When UFeAl (space group P$\bar{6}$2m, #189) is calculated with PET-OMat-S (machine-learned potential), the elastic constant C44 is 74.00 GPa and the Poisson's ratio (Hill average) is 0.394. We ran MACE-MPA-0 (machine-learned potential) on Lu$_{2}$SbO$_{2}$ (space group I4/mmm, #139) and found that its elastic constant C44 is 22.61 GPa, its Poisson's ratio (Hill average) is 0.319, its longitudinal speed of sound in a polycrystal is 4.014 km/s, its transverse speed of sound in a polycrystal is 2.069 km/s and its elastic Debye temperature is 261.2 K. We ran SevenNet-l3i5 (machine-learned potential) on ScTi$_{2}$MnO$_{6}$ (space group R3, #146) and found that its elastic constant C44 is 54.02 GPa, its Poisson's ratio (Hill average) is 0.352, its longitudinal speed of sound in a polycrystal is 7.479 km/s, its transverse speed of sound in a polycrystal is 3.574 km/s and its elastic Debye temperature is 536.1 K. We ran DFT-HSE06 on CsRb$_3$Gd$_4$Se$_8$ (space group R$\bar{3}$m, rhombohedral) and found that its elastic constant C44 is 21.49 GPa, its largest spin moment on one atom is 7.038 μB, its Poisson's ratio (Hill average) is 0.245, its longitudinal speed of sound in a polycrystal is 3.521 km/s, its transverse speed of sound in a polycrystal is 2.046 km/s and its elastic Debye temperature is 212.8 K. When Cs$_{2}$MnFeC$_{6}$N$_{6}$ (space group Fm$\bar{3}$m, #225) is calculated with DFT-PBEsol, the elastic constant C44 is 9.27 GPa, the largest spin moment on one atom is 0.804 μB, the Poisson's ratio (Hill average) is 0.339, the longitudinal speed of sound in a polycrystal is 6.079 km/s, the transverse speed of sound in a polycrystal is 3.000 km/s and the elastic Debye temperature is 404.4 K. When Pd5Ag2Te (space group I4mm) is calculated with SevenNet-0 (machine-learned potential), the elastic constant C44 is 34.47 GPa and the Poisson's ratio (Hill average) is 0.416. We ran MACE-MPA-0 (machine-learned potential) on ordered Ti$_{0.5}$Zr$_{1.5}$Si$_{0.5}$Ge$_{0.5}$ (space group P$\bar{6}$m2, #187) and found that its elastic constant C44 is 59.02 GPa, its Poisson's ratio (Hill average) is 0.321, its longitudinal speed of sound in a polycrystal is 5.641 km/s, its transverse speed of sound in a polycrystal is 2.899 km/s and its elastic Debye temperature is 367.6 K. We ran DFT-HSE06 on ScBiTe (space group P4/nmm) and found that its elastic constant C44 is 17.87 GPa, its Poisson's ratio (Hill average) is 0.309, its longitudinal speed of sound in a polycrystal is 3.618 km/s, its transverse speed of sound in a polycrystal is 1.900 km/s and its elastic Debye temperature is 210.9 K. When V$_{2}$Mn$_{3}$CoPb$_{2}$ (space group R3m, #160) is calculated with MACE-MPA-0 (machine-learned potential), the elastic constant C44 is 29.01 GPa, the Poisson's ratio (Hill average) is 0.343, the longitudinal speed of sound in a polycrystal is 3.727 km/s, the transverse speed of sound in a polycrystal is 1.820 km/s and the elastic Debye temperature is 246.2 K. We ran PET-OMAD-S (machine-learned potential) on VGe2 (space group P6222) and found that its elastic constant C44 is 107.0 GPa, its Poisson's ratio (Hill average) is 0.205, its longitudinal speed of sound in a polycrystal is 6.085 km/s, its transverse speed of sound in a polycrystal is 3.706 km/s and its elastic Debye temperature is 503.2 K. When Pb$_{3}$Hg$_{2}$S$_{5}$ (space group I4/mmm, #139) is calculated with DFT-PBEsol, the elastic constant C44 is 18.42 GPa, the Poisson's ratio (Hill average) is 0.311, the longitudinal speed of sound in a polycrystal is 3.415 km/s, the transverse speed of sound in a polycrystal is 1.787 km/s and the elastic Debye temperature is 207.2 K. When Mg2RuIn (space group P63/mmc) is calculated with PET-OMAD-S (machine-learned potential), the elastic constant C44 is 28.37 GPa, the Poisson's ratio (Hill average) is 0.341, the longitudinal speed of sound in a polycrystal is 4.596 km/s, the transverse speed of sound in a polycrystal is 2.256 km/s and the elastic Debye temperature is 282.8 K. When CuAu-ordered In$_{0.5}$Ga$_{0.5}$Sb (space group P$\bar{4}$m2, #115) is calculated with DFT (LDA), the elastic constant C44 is 34.34 GPa, the Poisson's ratio (Hill average) is 0.274, the Vickers hardness (empirical estimate) is 4.043 GPa, the longitudinal speed of sound in a polycrystal is 3.858 km/s, the transverse speed of sound in a polycrystal is 2.151 km/s and the elastic Debye temperature is 227.7 K. We ran PET-OMat-S (machine-learned potential) on Cd$_{3}$SnMgSe$_{5}$ (space group R3m, #160) and found that its elastic constant C44 is 27.02 GPa, its Poisson's ratio (Hill average) is 0.294, its longitudinal speed of sound in a polycrystal is 3.902 km/s, its transverse speed of sound in a polycrystal is 2.107 km/s and its elastic Debye temperature is 242.6 K. When InGa$_{2}$B$_{3}$As$_{6}$ (space group P3m1, #156) is calculated with PET-OMat-S (machine-learned potential), the elastic constant C44 is 34.31 GPa, the Poisson's ratio (Hill average) is 0.273, the Vickers hardness (empirical estimate) is 6.173 GPa, the longitudinal speed of sound in a polycrystal is 4.980 km/s, the transverse speed of sound in a polycrystal is 2.781 km/s and the elastic Debye temperature is 343.8 K. We ran DFT-r2SCAN on HfIrCuIn (space group F$\bar{4}$3m, #216) and found that its elastic constant C44 is 80.59 GPa, its Poisson's ratio (Hill average) is 0.379, its longitudinal speed of sound in a polycrystal is 4.162 km/s, its transverse speed of sound in a polycrystal is 1.835 km/s and its elastic Debye temperature is 241.5 K. When TiTa$_{6}$Nb$_{2}$ (space group P$\bar{3}$m1, #164) is calculated with PET-OMat-S (machine-learned potential), the elastic constant C44 is 30.70 GPa, the Poisson's ratio (Hill average) is 0.421, the longitudinal speed of sound in a polycrystal is 3.929 km/s, the transverse speed of sound in a polycrystal is 1.452 km/s and the elastic Debye temperature is 186.8 K. When CeMnFeGe2 (space group I-4m2) is calculated with MACE-MPA-0 (machine-learned potential), the elastic constant C44 is 63.64 GPa, the Poisson's ratio (Hill average) is 0.273, the longitudinal speed of sound in a polycrystal is 4.535 km/s, the transverse speed of sound in a polycrystal is 2.534 km/s and the elastic Debye temperature is 325.8 K. We ran PET-OMat-S (machine-learned potential) on FeNiAu$_{2}$ (space group P4mm, #99) and found that its elastic constant C44 is 39.50 GPa, its Poisson's ratio (Hill average) is 0.404, its longitudinal speed of sound in a polycrystal is 3.587 km/s, its transverse speed of sound in a polycrystal is 1.443 km/s and its elastic Debye temperature is 198.5 K. When AuGa$_{2}$ (space group Fm$\bar{3}$m, #225) is calculated with DFT-PBEsol, the elastic constant C44 is 26.48 GPa, the Poisson's ratio (Hill average) is 0.398, the longitudinal speed of sound in a polycrystal is 3.367 km/s, the transverse speed of sound in a polycrystal is 1.384 km/s and the elastic Debye temperature is 175.6 K. In experiments on it, the Debye temperature is 140 K (from 197Au recoil-free fraction, Mössbauer recoil-free fraction). When Ba$_{4}$CuAuBi$_{2}$ (space group P4/mmm, #123) is calculated with DFT-PBEsol, the elastic constant C44 is 13.89 GPa, the Poisson's ratio (Hill average) is 0.290, the longitudinal speed of sound in a polycrystal is 2.717 km/s, the transverse speed of sound in a polycrystal is 1.477 km/s and the elastic Debye temperature is 150.4 K. When Co$_{2}$AgSb$_{4}$ (space group R$\bar{3}$m, #166) is calculated with PET-OMat-S (machine-learned potential), the elastic constant C44 is 34.84 GPa, the Poisson's ratio (Hill average) is 0.352, the longitudinal speed of sound in a polycrystal is 3.873 km/s, the transverse speed of sound in a polycrystal is 1.849 km/s and the elastic Debye temperature is 226.0 K. We ran DFT-PBEsol on IrIn$_{2}$ (space group Fm$\bar{3}$m, #225) and found that its elastic constant C44 is 36.15 GPa, its Poisson's ratio (Hill average) is 0.371, its longitudinal speed of sound in a polycrystal is 3.909 km/s, its transverse speed of sound in a polycrystal is 1.772 km/s and its elastic Debye temperature is 215.9 K. We ran PET-OMAD-S (machine-learned potential) on Hf$_{3}$TaP$_{4}$ (space group P3m1, #156) and found that its elastic constant C44 is 145.6 GPa, its Poisson's ratio (Hill average) is 0.284, its longitudinal speed of sound in a polycrystal is 5.127 km/s, its transverse speed of sound in a polycrystal is 2.817 km/s and its elastic Debye temperature is 363.0 K.